Simulation summary

Calculations on In4Ga2Se5S (P3m1) (+1.2% uniaxial strain along [1-100]) with B3PW91 yield a calculated energy band gap of 1.43 eV. Calculations on CrCo2PtN (P4/mmm) with BEEF-vdW yield a calculated energy band gap of 0.00 eV. With HSE06, we obtain for ordered In0.6Al0.4Sb0.6As0.4 (Cm) ((001) in-plane biaxial strain of -1%) a calculated energy band gap of 0.84 eV. Calculations on Ti4FeAu3 (P4/mmm) ((110) in-plane biaxial strain of -0.75%) with TM yield a calculated energy band gap of 0.00 eV.